Calculated properties

Sr$_2$CaCr$_2$O$_6$ (I4/mmm) by PBE+U → a-axis lattice constant 3.910 angstrom, cell parameter along the c axis 19.59 angstrom